rev-vdW-DF2 run on magnesium replacing one molybdenum atom 4.6 Å below the tetragonal MoSi2(110) surface terminated by molybdenum and silicon finished: height of Mg above the clean surface's top atoms = -4.47 Å, displacement of Mg from the lattice site = 0.09 Å, distance from Mg to the nearest Si = 2.67 Å, distance from Mg to the nearest Mo = 3.14 Å, Bader charge of Mg = 1.53 e, largest displacement of a host atom = 0.16 Å
rev-vdW-DF2 run on Mg in place of one Al atom 5.7 Å below the Al-terminated NiAl(100) surface finished: height of Mg above the clean surface's top atoms = -5.71 Å, displacement of Mg from the lattice site = 0.02 Å, distance from Mg to the nearest Ni = 2.55 Å, distance from Mg to the nearest Al = 2.87 Å, Bader charge of Mg = 1.50 e, largest displacement of a host atom = 0.09 Å